formula	symmetry	functional	result
AgSb₃S₆	P2₁/m	r²SCAN	density 4.64 g/cm³
Ce₂OsRhAs₂O₂	P4̄m2	r²SCAN	electrons per atom (filled shells, O 2p) 4.7; band centre from the Fermi level (filled shells, O 2p) -4.90 eV
TiAgAl2	P4/mmm	r²SCAN	states at the Fermi level 0.45 per eV per atom
CrRh₅As	P4/mmm	r²SCAN	largest spin moment within a sphere 2.39 μB
Hf3TiSe8	R-3m	HSE06	calculated band gap 0.69 eV
TaRh₂Zn	I4/mmm	r²SCAN	permittivity at 633 nm (ε1) 8.2; permittivity at 633 nm (ε2) 17
MgNbIr2	I4/mmm	r²SCAN	energy of formation -0.60 eV/atom
Hg₅I₂	C2/m	r2SCAN+rVV10	volume 31.2 Å³/atom